First-principles data

Cu2SnP2 (P-3m1), (10-11) surface, 11.8 Å film by GGA-PBEsol → work function 4.53 eV
Al8Ir2Rh (Immm), (001) surface plane, slab thickness = 5.7 Å by HSE06 hybrid DFT → work function 4.72 eV